At the PBEsol level, Mg7CuPb4 [Imm2] (near configuration) shows a shortest Cu–Cu distance of 4.283 Å.